First-principles data

Formula  Symmetry  Method  Bulk elastic modulus [GPa]
InRu2Al3  P4/mmm  PBEsol  104
CrFeIr2  I-4m2  PET-OMat-S (machine-learned potential)  243
Sr2Zn2Al intermetallic  Immm, #71  HSE06  29
Hf3In  Pm-3n  PBEsol  116